Computed values

When a Si_As center (site 2 of 6) in In6GaAs6Sb in Cm (1 out of 18) is calculated with r²SCAN (remark: doubtful), the substitution energy is 1.59 eV.
We ran GGA-PBEsol on Al substituting for Fe (next to 5 Co and 3 Fe) in Fe5Co3 in R-3m (1 in 20) and found that its substitution energy is -1.05 eV.
We ran r²SCAN on an Au_Mg center in rock salt magnesium selenide (1 out of 16) and found that its substitution energy is 4.26 eV.
We ran LDA on a P_Se center (site 1 of 2) in Zn3Se2Te in P3m1 (1 out of 8) (remark: doubtful: it includes the strain energy of another functional's geometry) and found that its substitution energy is 1.43 eV.
When a Cd_In center in ZrNi4In in F-43m (1 out of 4) is calculated with HSE, the substitution energy is 0.25 eV.
When Au substituting for Pb in PbSe2 in I4/mcm (1 in 8) is calculated with LDA (remark: doubtful: it includes the strain energy of another functional's geometry), the substitution energy is 1.70 eV.
We ran PET-MAD-S 1.6 (machine-learned potential) on As substituting for P (next to 4 Al) in GaAl5N4P2 in P3m1 (1 in 8) and found that its substitution energy is 0.74 eV.
We ran PET-OMAD-S (machine-learned potential) on Ga substituting for Si (next to 3 Ge, 3 Mo, 2 Si and 2 Ta) in TaMo3Ge4Si4 in Pm (1 in 8) and found that its substitution energy is 0.62 eV.
When In substituting for Hg in Ag2HgSnSSe3 in Cm (1 in 4) is calculated with GGA-PBEsol, the substitution energy is -0.42 eV.
When a Ti_Sc center in scandium monosulfide in P6_3/mmc (1 out of 18) is calculated with PET-OMat-S (machine-learned potential), the substitution energy is 1.05 eV.
When a Pb_Sn center in Na2SnBr4 in Cmmm (1 out of 4) is calculated with r²SCAN, the substitution energy is -0.75 eV.
We ran GGA-PBEsol on a Li_Mg center in Mg2Pt9Ag in P4/mmm (1 out of 4) and found that its substitution energy is 0.83 eV.
When an As_V center in A15 V3Ge in Pm-3n (1 out of 24) is calculated with r2SCAN+SOC (remark: doubtful: it includes the strain energy of another functional's geometry), the substitution energy is 0.38 eV.
When Sc substituting for Ta (14-fold site) in Ta8V in I4/mmm (1 in 24) is calculated with SG4 (remark: doubtful: it includes the strain energy of another functional's geometry), the substitution energy is 0.80 eV.
When a Cd_In center (site 2 of 3) in ordered In0.375Ga0.25Al0.375P in Cm (1 out of 6) is calculated with GGA-PBEsol (remark: doubtful: it relaxed to a cell whose proportions differ from the given one's by over 8%), the substitution energy is 0.94 eV.
When a Hf_Y center (site 3 of 3) in Y5ScN6 in C2/m (1 out of 15) is calculated with GGA-PBEsol (remark: doubtful), the substitution energy is -1.09 eV.
When a Rh_Co center (next to 12 Co) in Co7Al in Fm-3m (1 out of 28) is calculated with HSE (remark: doubtful: it includes the strain energy of another functional's geometry), the substitution energy is -0.30 eV.
When an Er_Mo center in tetragonal molybdenum digermanide (1 out of 9) is calculated with GGA-PBEsol, the substitution energy is 0.56 eV.
When a Fe_Nb center in fergusonite lutetium niobate in C2/c (1 out of 4) is calculated with GGA-PBEsol (remark: doubtful), the substitution energy is 6.82 eV.
We ran SG4 on an Ag_Nb center in rock salt niobium carbide in Fm-3m (1 out of 16) and found that its substitution energy is 6.49 eV.
When a Ti_In center in copper indium telluride in I-42d (1 out of 10) is calculated with LDA (remark: doubtful: it includes the strain energy of another functional's geometry), the substitution energy is 0.27 eV.
When an As_Te center (site 2 of 2) in Cd7S2Se3Te2 in Cm (1 out of 6) is calculated with GGA-PBEsol (remark: doubtful: it includes the strain energy of another functional's geometry), the substitution energy is 1.10 eV.
We ran r²SCAN on Bi substituting for Ge in Ag2CdGeS4 in Pmn21 (1 in 4) and found that its substitution energy is 1.58 eV.
We ran GGA-PBEsol on a Ge_Ti center in Sn2TiO4 in P4_2/mbc (1 out of 4) and found that its substitution energy is 4.41 eV.
When a La_Sr center in Sr2WAgO6 in C2/m (1 out of 6) is calculated with GGA-PBEsol, the substitution energy is -2.51 eV.
We ran PET-MAD-S 1.6 (machine-learned potential) on In substituting for Ag (site 1 of 3) in Ag5Cu2 in R-3m (1 in 20) and found that its substitution energy is 0.00 eV.
When an Al_Si center (next to 6 Sc and 3 Zr) in ScZrSi in P31m (1 out of 18) is calculated with r²SCAN, the substitution energy is 1.64 eV.
We ran r²SCAN on C substituting for O (6-fold site) in T′-La2CuO4 in I4/mmm (1 in 20) and found that its substitution energy is 6.83 eV.
When a Ta_Hf center (15-fold site) in Hf3AlN in Cmcm (1 out of 18) is calculated with OFR2 (remark: doubtful: it includes the strain energy of another functional's geometry), the substitution energy is 0.59 eV.
When an Au_Hg center in ordered Mg0.75Hg0.25Se in Pmn2_1 (1 out of 4) is calculated with vdW-DF-cx (remark: doubtful: it includes the strain energy of another functional's geometry), the substitution energy is 2.11 eV.
We ran PET-OMAD-S (machine-learned potential) on Bi substituting for Mg in Mg2Cd3HgTe6 in P-4m2 (1 in 8) and found that its substitution energy is 2.20 eV.
When a Fe_Mo center (next to 2 S and 4 Te) in TiMo3S2Te6 in Pm (1 out of 6) is calculated with r2SCAN+rVV10 (remark: doubtful: it includes the strain energy of another functional's geometry), the substitution energy is 1.87 eV.